monoclinic Rb2Be2O3 in C2/c was studied in HSE06, where its computed band gap equals 4.62 eV.
Within GGA-PBEsol, MgAg7 in P-6m2 is found to have a phonon-limited resistivity at 300 K along the best direction of 2.71 μΩ cm and a ratio of the highest to the lowest resistivity by direction of 1.17.
trigonal Lu2CuAuSe4 in P3m1 was studied in a calculation of effective masses (r²SCAN on HSE06's structure, without spin-orbit coupling), where its mean hole mass equals 0.89 mₑ, its density-of-states mass of the electrons equals 0.194 mₑ, its electron mass in the lightest direction equals 0.205 mₑ, its electron mass in the heaviest direction equals 0.219 mₑ, its electrons' distance to the next band at their edge equals 0.66 eV and its density-of-states mass of the holes equals 2.164 mₑ.
trigonal La2CCl2 in P-3m1 was studied in r²SCAN+D4, where its magnetic moment equals 0.00 μB/atom.
Within r²SCAN+rVV10 with independent particles and r²SCAN+rVV10's gap, where absorption reaches 1 per μm, hexagonal K3Sb in P63/mmc (remark: by direct transitions alone, 0.11 eV above the indirect gap) is found to have a photon energy at which absorption reaches 1 per μm of 0.90 eV.
cubic MgTlAs in F-43m was studied in HSE06, where its computed band gap equals 0.61 eV.
orthorhombic K2PdS2 in Immm was studied in r²SCAN, where its electronic permittivity equals 5.21.
Within a symmetry test for piezoelectricity, Cs2AgBiBr6 double perovskite is found to have a size of the longitudinal piezoelectric coefficient d along c of 0.0 pC/N, a largest coupling of a longitudinal thickness vibration of 0.0 %, a largest longitudinal piezoelectric strain coefficient of 0.0 pC/N, a largest longitudinal piezoelectric stress coefficient of 0.00 C/m², a largest longitudinal piezoelectric voltage coefficient of 0 mV m/N and a hydrostatic piezoelectric coefficient of 0.0 pC/N.
Within LDA, hexagonal SrIn3 in P63/mmc (compare: mixture) is found to have a volume in LDA of 26.19 Å³ per atom and a formation energy in LDA of -0.405 eV per atom.
Within r²SCAN, ScTaO3F2 in Cc is found to have a magnetic moment of 0.00 μB/atom.
Within r²SCAN, trigonal Ag3O in P-31m is found to have a formation energy of -0.13 eV/atom.
YB2C2 in P4/mbm was studied in r²SCAN+rVV10, from the optical spectrum, where its plasma energy of the free electrons equals 5.23 eV.
rhombohedral PbZrO3 in R3c was studied in HSE06, where its computed band gap equals 4.13 eV.
orthorhombic TmAgS2 in Pmc21 was studied in r²SCAN+rVV10, where its density equals 5.58 g/cm³.
tetragonal CuGaGe2P4 in I-4 was studied in r²SCAN+rVV10, where its magnetic moment equals 0.00 μB/atom.
hexagonal LiTaN2 in P63/mmc was studied in r²SCAN+rVV10, where its density equals 8.51 g/cm³ and its cohesive energy equals 6.12 eV/atom.
Within GGA-PBEsol, orthorhombic CaIrSi2 in Cmcm is found to have a logarithmic mean energy of the phonons that couple of 11.8 meV, a London penetration depth without defects of 49 nm, a coherence length without defects of 193 nm, a spread of the superconducting gap over the Fermi surface of 63 % and a product of λ and the phonons' mean square energy of 293 meV².
Within r²SCAN+rVV10, Na3HTe in P63/mmc is found to have a formation energy of -0.78 eV/atom.
hexagonal PbTaSe2 in P-6m2 was studied in r²SCAN, where its density equals 9.25 g/cm³, its energy above competing phases equals -19 meV/atom, its cohesive energy equals 4.72 eV/atom and its states at Fermi level equals 0.44 per eV per atom.
Within r²SCAN, monoclinic ThP2 in P21/m is found to have a magnetic moment of 0.00 μB/atom.
cubic CeLuCo4 in F-43m was studied in r²SCAN, where its magnetic moment equals 0.51 μB/atom.
tetragonal BaMg2Tl2 in I4/mmm was studied in r²SCAN, where its share of sunlight that a flat surface absorbs equals 42 %, its plasmonic quality −ε1/ε2 at 300 nm equals 0.68, its reflectance at 300 nm equals 55 %, its transmittance of daylight through a film 10 nm thick equals 31 % and its contrast of the reflectance between polarisations at 300 nm equals 3 points.
LaPtSb in F-43m (start: r²SCAN) was studied in GW (G₀W₀@r²SCAN), where its computed band gap equals 0.62 eV.
Within r²SCAN+rVV10, tetragonal SrOsB in P4/nmm is found to have a density of 6.72 g/cm³ and a cohesive energy of 5.82 eV/atom.